Computed values

Si: the Si(001) surface with 1 N and 1 H added, and 3 Si removed, structure 71dc56 by PBEsol => energy change from the start -1.37 eV
HfO2: monoclinic HfO2 with 1 Ti added, and 1 Hf and 1 O removed, structure 9ced20 by PBEsol => energy change from the start -0.50 eV